DFT results

(2,4-dimethylpentadienyl)(ethylcyclopentadienyl)ruthenium adsorbed on bare TiN(100), coverage 0.86 per nm², intact
functional: r²SCAN+rVV10
remark: this method missed its lab check
adsorption energy E_ads (negative = exothermic): -1.08 eV

SiMe3(NMe2) adsorbed on Si(111), with one CH3 on each top Si atom, molecular adsorption, coverage 0.87 nm⁻²
functional: ωB97M-V//r²SCAN+rVV10
remark: not checked against measurements
adsorption energy E_ads (negative = exothermic): -0.49 eV

RuCpEt(CO)2 adsorbed on amorphous Si3N4 with 4.3 NH2 and 4.3 NH per nm², molecular adsorption, coverage 0.86 nm⁻²
functional: r²SCAN+rVV10
remark: not checked against measurements; one small patch, and a learned potential made the glass; the surface is metastable, as it has a lower form; at best metastable, as a reacted form is lower in r2SCAN+rVV10
adsorption energy E_ads (negative = exothermic): -0.82 eV

MeOH adsorbed on bare anatase TiO2(101), molecular adsorption, coverage 0.86 nm⁻²
functional: ωB97M-V//r²SCAN+rVV10
adsorption energy E_ads (negative = exothermic): -1.17 eV

adsorbed CF3CHO on Ru(0001)
functional: rev-vdW-DF2
remark: this method missed its lab check
E_ads (negative if bound): -1.59 eV
energy of formation from H2O(g), CH4(g), HF(g) and H2(g): 3.21 eV

RuCp2 adsorbed on hydroxylated monoclinic HfO2(-111), with 2.3 terminal OH and 2.3 bridging OH per nm², molecular adsorption, coverage 0.76 nm⁻²
functional: RPA+rSE@PBEsol//r²SCAN+rVV10
remark: not checked against measurements
adsorption energy E_ads (negative = exothermic): -0.78 eV

HF adsorbed on 4H-SiC(0001), with one OH on each top Si atom, coverage 1.02 per nm², intact
functional: RPA@PBEsol//r²SCAN+rVV10
remark: not checked against measurements; an idealized termination
adsorption energy E_ads (negative = exothermic): -0.33 eV

SiCl3I* on Si-terminated Mo3Si(110)
functional: RPBE//rev-vdW-DF2
remark: the same calculation in rev-vdW-DF2 missed its lab check; an adsorbed state has a lower form, perhaps behind a barrier
E_ads (negative if bound): 0.25 eV
energy of formation from HCl(g), SiH4(g), HI(g) and H2(g): -2.37 eV